First-principles data

[DFT (r2SCAN)] Ga8CoV in Pm-3m (remark: metallic, and in good metals electrons carry most of the heat): Debye average elastic wave velocity (v_m) = 3.55 km s⁻¹, highest acoustic velocity v_max over all propagation directions = 5.50 km s⁻¹, minimum sound velocity over all directions = 3.04 km s⁻¹, longitudinal acoustic impedance of the polycrystalline aggregate = 34.4 MRayl, minimum lattice thermal conductivity at room temperature (Cahill model) = 0.88 W/(m·K)